{"formula": "HfZrO4", "sg": "P-1", "case": "interstitial Ti, an ordered alloy", "xc": "r2SCAN", "minimum Ti–O interatomic distance in charge state -1 [Å]": 2.04, "minimum Ti–O interatomic distance in charge state -2 [Å]": 2.05}